DFT results

We ran PBE on the (110) face of CsCl-type CoFe (12.1 Å thick film) and found that its electronic density of states near the Fermi level (within about 0.2 eV) is 0.649 states/eV per atom, its spin polarization near the Fermi level is -48.84 % and its largest local magnetic moment (spin contribution) is 2.899 Bohr magnetons.
We ran PBEsol on LiAgF4 [P21/c] and found that its atomic volume is 13 Å³/atom.
When Ag2CdNI [P4/mmm] is calculated with PBEsol, the electronic density of states near the Fermi level (within about 0.4 eV) is 0.127 states/eV per atom and the highest Gamma-point phonon wavenumber of the calculated cell is 485.6 cm⁻¹.
We ran LDA on Ag3Bi [Pm-3m] and found that its a is 4.236 Å.